Calculated properties

α-cristobalite SiO₂(101) with a single-silanol density of 4.9 nm⁻², band of the O-H stretch of weakly hydrogen-bonded OH bonded to Ru and Si (one mode per cell) at the reacting site after the step O-H* + Ru(EtCp)(dmpd) → O-Ru(dmpd)* + EtCpH (dmpd = 2,4-dimethylpentadienyl), 1.6 nm² cell | PBEsol (remark: such values missed their lab check in r2SCAN+rVV10; the product may have lower forms) | harmonic frequency: 3461 cm-1